| formula | system | theory | shortest bond from adsorbate O to surface Ru [Å] | shortest hydrogen bond (O-H···O, from the adsorbate's H to the acceptor) [Å] | largest change in C-O bond length on adsorption [Å] | largest change in O-H bond length on adsorption [Å] |
|---|---|---|---|---|---|---|
| tBuOH adsorbed on Ru(0001), with a quarter layer of O in hcp hollows (2×2) | coverage 0.99 per nm², intact | r2SCAN+rVV10 | 2.23 | 2.01 | 0.039 | 0.011 |